Simulation summary

crystal & symmetry & system & experiment & theory & remark & result \\
\hline
TiAl2 & Pmmn & (010) surface, 5.6 Å film & - & r2SCAN & - & surface energy γ 1.7 J m⁻² \\
Li$_{2}$PdTeO$_{6}$ & R3 & bromine on the tellurium site, 1 in every 4 substituted & - & LDA & doubtful: it includes the strain energy of another functional's geometry & substitution energy E$_{sub}$ 5.8 eV \\
ordered Mg$_{0.2}$Cd$_{0.2}$Zn$_{0.6}$O & Cm & neutral cadmium-on-zinc antisite (site 3 of 3), 30 atoms per supercell, pure elements as reference & - & LDA & doubtful: it includes the strain energy of another functional's geometry & defect formation enthalpy ΔH$_{f}$ 0.9 eV \\
ditellurium bromide & Pnma & iodine on the bromine site (site 2 of 2), 1 in every 16 substituted & - & r2SCAN+D3(BJ) & - & substitution energy E$_{sub}$ 0.3 eV \\
PbSnSTe & C2/m & - & - & PBEsol & - & volume per atom 28 Å^3/atom \\
NbRu$_{2}$Zn & Immm & - & - & PBEsol & - & Θ$_{D}$ (elastic) 394.7 K \\
MgNiP & P6$_{3}$/mmc & boron on the phosphorus site, 1 in every 8 substituted & - & r2SCAN & doubtful & substitution energy E$_{sub}$ 2.1 eV \\
MgO & Fm-3m & Nb substituting for Mg, 3.7% Nb & undoped MgO (rock salt, Fm-3m): band gap = 7.7 eV & HSE06 & - & theoretical largest E$_{g}$ near the Fermi energy 4.191 eV; theoretical HOMO-LUMO energy gap ΔE$_{HL}$ 2.066 eV; cell spin magnetic moment 3 μB; max. atomic spin moment m$_{s}$ 1.682 μB \\
Cu$_{2}$CdGeSe$_{2}$Te$_{2}$ & C2 & lead on the germanium site, 1 in every 4 substituted & - & HSE06 & doubtful: it includes the strain energy of another functional's geometry & substitution energy E$_{sub}$ 0.5 eV \\
CaSbO$_{4}$ & P$\bar{1}$ & - & - & HSEsol & - & theoretical bandgap 4.4 eV \\
CsRbHCl & R3m & - & - & PBEsol+D3(BJ) & - & lowest optical phonon frequency at Γ (imaginary shown as negative) 57.19 cm⁻¹ \\
TaCo(110) surface & Cmcm & 8.5 Å thick film & - & PBEsol & - & E$_{vac}$ − E$_{F}$ 4.2 eV \\
AgAl & R-3m & Cd substituting for Al (next to 3 Ag and 9 Al), 1 in 16 & - & r2SCAN+SOC & doubtful: it includes the strain energy of another functional's geometry & substitution energy E$_{sub}$ 0.6 eV \\
Cu3AsS4 & P-43m & Mn substituting for Cu, 1 in 12 & - & HSE03 & - & cell spin magnetic moment 4.954 μB; max. atomic spin moment m$_{s}$ 4.334 μB \\
Sr$_{3}$Mg$_{2}$Al$_{4}$(010) surface & C2/m & 7.2 Å thick film & - & vdW-DF3-opt1 & - & average DOS within approximately ±0.2 eV of the Fermi level 0.669 states/eV per atom \\
Co$_{3}$In$_{7}$ & Im$\bar{3}$m & neutral indium-site vacancy (7-fold site), in the indium-rich limit, using a cell of 40 atoms & - & PET-OMat-S (machine-learned potential) & - & defect formation enthalpy ΔH$_{f}$ 0.8 eV \\
Hf$_{5}$MoRu$_{4}$(110) surface & P4/mmm & 9.1 Å thick film & - & r2SCAN+D3(BJ)-ATM & - & E$_{vac}$ − E$_{F}$ 4.4 eV \\
FrAg$_{2}$CuSe$_{2}$ & C2/m & - & - & r2SCAN & - & lattice parameter a 9.567 angstrom; b-axis lattice constant 5.975 angstrom; lattice parameter c 7.073 angstrom \\
AlB2-type HfB2 & P6/mmm & Cr substituting for Hf, 1 in 8 & - & SCAN & doubtful: it includes the strain energy of another functional's geometry & substitution energy E$_{sub}$ 3.2 eV \\
Hf$_{4}$Ni$_{3}$P$_{8}$ & P$\bar{4}$m2 & - & - & HSE06 & - & bulk modulus B 167 GPa \\
Cr$_{2}$Pt$_{6}$B & - & (111)-oriented slab, roughly 14 angstroms thick, using the ordered phase's crystallographic axes, outermost chromium atoms replaced by vanadium & - & PBEsol & - & mean NN distance 2.224 angstrom; out-of-plane distance between the outermost atoms 11.63 angstrom; nearest-neighbor distance between a substituted site and the rest of the film 2.699 angstrom \\
HfS$_{2}$Cl$_{2}$ & C2/m & 2D form, number of layers: 1 & - & optB86b-vdW & - & ionization potential 6.2 eV \\
HgTl4S2 & P-1 & (100) surface, 3.9 Å film & - & vdW-DF-C09 & - & ionization potential 4.3 eV \\
CaGa$_{4}$O$_{7}$ & C2/c & titanium on the calcium site, 1 in every 4 substituted & - & r2SCAN & doubtful: the moment doesn't fit the electron count, so bands are partly filled on this k-mesh & cell spin magnetic moment 1.778 μB; max. atomic spin moment m$_{s}$ 1.312 μB \\